DFT results

With r2SCAN, we obtain for Si on Al's site in a stack of amorphous Al2O3 between W(110) electrodes with 6.2 more O per nm² (3.1 Å from the electrode's outer plane at interface 1, in the amorphous Al2O3, at a site bonded to 4 O, 8.8×10¹³ per cm²) (remark: one site in one model) a shortest bond length of the Si atom, to O of 1.6 Å.